Computed values

Crystal  Space group  System  Theory  Remark  Surface energy [J/m2]
SrMo₅O₈  P2₁/c  (012) surface  r²SCAN  may be polar  1.31
MgAl₅O₈  F-43m  (100) surface  r²SCAN  perhaps lowered by a distortion  0.26
Na₃HgF₇  P1  (011) surface  r²SCAN  may be polar  0.20
Tc₂Al  I4/mmm  (107) surface  r²SCAN  -  2.98
K₃Tl₃Bi₂  Cmcm  (110) surface  r²SCAN  -  0.22
Rh₅Pt₂  C2/m  (001) surface  r²SCAN  -  2.57
Ga₃O₃(PO₄)  R3m  (01-11) surface  r²SCAN  -  1.47
Mn4Ta2O9  P-3c1  (10-12) surface  r2SCAN+U  -  0.94
ordered LaTe₀.₇₅S₀.₂₅  R-3m  (01-18) surface  r2SCAN+rVV10  -  0.63
Mg₆ZnMnO₈  P4/mmm  (100) surface  r2SCAN+U  -  0.98
Ca₂La₂In₂N  I4₁/amd  (100) surface  r²SCAN  -  0.77
CaZn₂As₂  P-3m1  (0001) surface  r²SCAN  -  0.51
ordered CaTe₀.₇₅S₀.₂₅  R3m  (11-20) surface  r2SCAN+rVV10  -  0.34
Ho₂Ni₂Cd₃  Cmmm  (111) surface, ISPIN = 1  r²SCAN  -  0.96
2H-BaNiO3  P63/mmc  (10-10) surface, no spin  r²SCAN  -  0.69
perovskite LaLuO₃  -  (001) surface  r²SCAN  -  1.30